DFT results

r2SCAN+rVV10 predicts that CeK₃S₆U₂ in C2/m has a mean Bader atomic volume of potassium of 21.0 Å3, a mean Bader atomic volume of cerium of 20.9 Å3, a mean Bader atomic volume of uranium of 21.6 Å3 and a mean Bader atomic volume of sulfur of 33.4 Å3.

r2SCAN+rVV10 gives AsHgRbSe₃ in P2₁/m a mean Bader atomic volume of rubidium of 28.0 Å3, a mean Bader atomic volume of mercury of 23.9 Å3, a mean Bader atomic volume of arsenic of 18.6 Å3 and a mean Bader atomic volume of selenium of 32.9 Å3.

DFT-r2SCAN predicts that Bi₂Cu₂O₂STe in P4mm has a mean Bader atomic volume of bismuth of 19.2 Å3, a mean Bader atomic volume of copper of 13.2 Å3, a mean Bader atomic volume of oxygen of 12.5 Å3, a mean Bader atomic volume of tellurium of 30.9 Å3 and a mean Bader atomic volume of sulfur of 21.9 Å3.

DFT-r2SCAN gives Sc2Ru3Ir in P63/mmc a mean Bader atomic volume of scandium of 10.6 Å3, a mean Bader atomic volume of ruthenium of 18.1 Å3 and a mean Bader atomic volume of iridium of 21.7 Å3.

DFT-r2SCAN gives HfPd₆Ta in P6₃/mmc a mean Bader atomic volume of hafnium of 12.3 Å3, a mean Bader atomic volume of tantalum of 13.3 Å3 and a mean Bader atomic volume of palladium of 16.4 Å3.

DFT-r2SCAN gives NiSi₃V₁₂ in Pmmm a mean Bader atomic volume of vanadium of 11.2 Å3, a mean Bader atomic volume of nickel of 15.8 Å3 and a mean Bader atomic volume of silicon of 17.5 Å3.

DFT-r2SCAN predicts that LaFeCo3B in P6/mmm has a mean Bader atomic volume of lanthanum of 18.9 Å3, a mean Bader atomic volume of iron of 13.0 Å3, a mean Bader atomic volume of cobalt of 12.7 Å3 and a mean Bader atomic volume of boron of 8.4 Å3.

DFT-r2SCAN predicts that CePdCd in P-62m has a mean Bader atomic volume of cerium of 22.2 Å3, a mean Bader atomic volume of palladium of 24.7 Å3 and a mean Bader atomic volume of cadmium of 22.8 Å3.

DFT-r2SCAN gives LiSnF5 in C2/c a mean Bader atomic volume of lithium of 3.1 Å3, a mean Bader atomic volume of tin of 9.3 Å3 and a mean Bader atomic volume of fluorine of 17.3 Å3.

DFT-r2SCAN gives NNiPSr in P4/nmm a mean Bader atomic volume of strontium of 16.6 Å3, a mean Bader atomic volume of nickel of 12.3 Å3, a mean Bader atomic volume of phosphorus of 13.4 Å3 and a mean Bader atomic volume of nitrogen of 17.1 Å3.

DFT-r2SCAN gives BaCu4Te3 in Cmcm a mean Bader atomic volume of barium of 28.0 Å3, a mean Bader atomic volume of copper of 14.0 Å3 and a mean Bader atomic volume of tellurium of 35.1 Å3.

r2SCAN+rVV10 predicts that AgMnTe₄ in C2/m has a mean Bader atomic volume of silver of 20.5 Å3, a mean Bader atomic volume of manganese of 12.9 Å3 and a mean Bader atomic volume of tellurium of 32.6 Å3.